Computed values

Ca₅P₃O₁₂F(0001) (P6₃/m) with a ScRh₃(111) (Pm-3m) overlayer was studied in r²SCAN+rVV10 (remark: this method failed a lab check: work of separation), where its ideal work of separation equals 1.21 J m-2. Fm-3m PbSe(100) on Pnnm RuP2(101) was studied in r²SCAN+rVV10, where its ideal work of separation equals 1.09 J m-2, its shortest film–substrate distance equals 2.72 angstrom and its interface dipole barrier equals -0.944 eV. Within r²SCAN+rVV10 with HSE06 band edges, AlInP₂(100) (P-4m2) [zincblende (110)] with a Ba₃In₂O₆(001) (I4/mmm) overlayer, lattice match 3 is found to have a valence band step from the substrate to the film of -1.67 eV and a conduction band step from the substrate to the film of -1.74 eV. NbSe₂(0001) (P6₃/mmc) deposited on Bi₂O₂Se(101) (I4/mmm) was studied in r²SCAN+rVV10 with HSE06 band edges (remark: this method failed a lab check: a barrier's change between two metals on one substrate), where its n-type Schottky barrier equals 0.734 eV and its p-type Schottky barrier equals 0.214 eV. Within r2SCAN meta-GGA, Ca₃Ti deposited on amorphous HfSiO₄ (remark: a learned potential made the glass; this method failed a lab check: effective work function on HfO₂) is found to have an effective workfunction Φ_eff of 3.76 eV. Fm-3m PrN(100) on P42/mnm SnO2(100) was studied in r²SCAN+rVV10 with HSE06 band edges (remark: 4f levels left out), where its valence band step from the substrate to the film equals 3.51 eV and its conduction band step from the substrate to the film equals 1.07 eV. Fm-3m ScSb(100) on Pm-3m Sr3BiN(110) was studied in r²SCAN+rVV10, where its shortest film–substrate distance equals 3.18 angstrom and its interface dipole barrier equals 2.19 eV. Bi₂GeTe₄(0001) (R-3m) with an YSi₂(101) (I4₁/amd) overlayer was studied in r²SCAN+rVV10 (remark: this method failed a lab check: work of separation), where its ideal work of separation equals 0.864 J m-2. Within r²SCAN+rVV10, BP(110) (F-43m) with a LuNiSb(110) (F-43m) overlayer is found to have an ideal work of separation of 2.22 J m-2, a shortest film–substrate distance of 2.16 angstrom and an interface dipole barrier of -1.56 eV. The (110) facet of Sn₂Zn₂Sb₃N [C2] was studied in r2SCAN meta-GGA, where its surface energy per unit area equals 0.46 J m-2. Within HSE06 with spin–orbit coupling, the Cd₀.₈₁₂₅Hg₀.₁₈₇₅S/Mg₀.₁₂₅Cd₀.₈₇₅S heterojunction, (001) orientation, at the in-plane lattice constant of InP is found to have a conduction band step from the first layer to the second layer of 0.391 eV, a valence band step from the second layer to the first layer of 0.191 eV, a calculated Eg(first layer) of 1.73 eV and a calculated Eg(second layer) of 2.31 eV. Within r²SCAN+rVV10 with HSE06 band edges, SrTiO₃(110) (Pm-3m) with a Sr₃As₄(010) (Fdd2) overlayer is found to have a valence band step from the substrate to the film of 3.00 eV and a conduction band step from the substrate to the film of 0.798 eV. InHf3N2 [P63/mmc] was studied in r2SCAN meta-GGA (remark: the crystal is unstable), where its negative of the reaction energy with solid Cu equals 0.15 eV per Cu atom. Within r²SCAN+rVV10, Fm-3m Al(100) on Pnma CaZrO3(010) is found to have a shortest film–substrate distance of 1.85 angstrom and an interface dipole barrier of 1.59 eV. Ti₂C [Pnma] was studied in r2SCAN meta-GGA, where its cell volume per atom equals 13.2 Å3/atom. Within r²SCAN+rVV10 with HSE06 band edges, NiO(100) (Fm-3m) with an AgLaOS(001) (P4/nmm) overlayer is found to have a valence band step from the substrate to the film of 1.40 eV and a conduction band step from the substrate to the film of -0.836 eV. TiO₂(100) (P4₂/mnm) with a KLuS₂(10-11) (R-3m) overlayer was studied in r²SCAN+rVV10, where its ideal work of separation equals 0.276 J m-2, its shortest film–substrate distance equals 2.70 angstrom and its interface dipole barrier equals -1.14 eV. Within r²SCAN with HSE06 band edges, Pb on ZnSe(001) (remark: this method failed a lab check: a barrier's change between two contacts on one III–V crystal; this method failed a lab check: a barrier's change between two nitrides or other such compounds on Si or Ge) is found to have an n-type Schottky barrier of 1.02 eV and a p-type Schottky barrier of 1.27 eV. Measurements on Pb on ZnSe find a Schottky barrier for electrons of 1.15 eV (300 K, n-type, highest reported value). Fm-3m Au(100) on P-1 HfZrO4(110) [baddeleyite (110)] was studied in r²SCAN+rVV10 (remark: this method failed a lab check: work of separation), where its ideal work of separation equals 1.00 J m-2. CaGe₂O₅(10-1) (P-1) with a Ba₂OTe(001) (P4/nmm) overlayer was studied in r²SCAN+rVV10 with HSE06 band edges, where its valence band step from the substrate to the film equals 2.33 eV and its conduction band step from the substrate to the film equals 0.0772 eV. Within r²SCAN+rVV10 with HSE06 band edges, Ga₂Te₅(121) (I4/m) with a CuBr(110) (F-43m) overlayer, lattice match 3 is found to have a valence band step from the substrate to the film of 0.226 eV and a conduction band step from the substrate to the film of 0.918 eV. Within HSE06 with spin–orbit coupling, In0.75Ga0.25As0.625P0.375/In0.875Ga0.125As0.3125P0.6875 on InP(001) is found to have a conduction band step from the first layer to the second layer of 0.104 eV, a valence band step from the second layer to the first layer of 0.141 eV, a calculated Eg(first layer) of 0.820 eV and a calculated Eg(second layer) of 1.06 eV. Within r²SCAN+rVV10 with HSE06 band edges, Pt(111) on BaO-terminated BaZrO₃(001) is found to have an n-type Schottky barrier of 2.81 eV. Within r²SCAN+rVV10, MgIn₂S₄(100) (Fd-3m) with a ZnSiAs₂(100) (I-42d) overlayer is found to have an ideal work of separation of 0.801 J m-2, a shortest film–substrate distance of 2.26 angstrom and an interface dipole barrier of -0.262 eV. Within r²SCAN+rVV10, OsSb₂(010) (Pnnm) with a Mo₂C(111) (Pbcn) overlayer (remark: this method failed a lab check: work of separation) is found to have an ideal work of separation of 2.87 J m-2. Al(110) (Fm-3m) deposited on YVO₄(100) (I4₁/amd) was studied in r²SCAN+rVV10 with HSE06 band edges (remark: this method failed a lab check: a barrier's change between two metals on one substrate), where its n-type Schottky barrier equals 0.325 eV and its p-type Schottky barrier equals 4.13 eV. Within r²SCAN+rVV10, CdS(100) (F-43m) with a Rh₂P(100) (Fm-3m) overlayer (remark: this method failed a lab check: work of separation) is found to have an ideal work of separation of 2.31 J m-2. NiTe₂(0001) (P-3m1) deposited on YTaO₄(010) (P2/c) was studied in r²SCAN+rVV10 with HSE06 band edges (remark: this method failed a lab check: a barrier's change between two metals on one substrate), where its n-type Schottky barrier equals 1.99 eV and its p-type Schottky barrier equals 3.65 eV. Within r²SCAN+rVV10 with HSE06 band edges, a vertical HfS₂/Bi₂Se₃ heterostructure of monolayers is found to have a conduction band step from the bottom layer to the top layer of 0.561 eV. Within r²SCAN+rVV10, LaAlO₃(11-20) (R-3c) with a CoSn₂(101) (I4/mcm) overlayer, lattice match 3 is found to have a shortest film–substrate distance of 1.98 angstrom and an interface dipole barrier of 0.466 eV. Fm-3m Cu(110) on Pnma InSbS3(001) was studied in r²SCAN+rVV10 (remark: this method failed a lab check: work of separation), where its ideal work of separation equals 1.33 J m-2. Within r²SCAN+rVV10 with HSE06 band edges, TaSe₃(001) (P2₁/m) deposited on WS₂(0001) (P6₃/mmc) (remark: this method failed a lab check: a barrier's change between two metals on one substrate) is found to have an n-type Schottky barrier of 1.37 eV and a p-type Schottky barrier of 0.136 eV.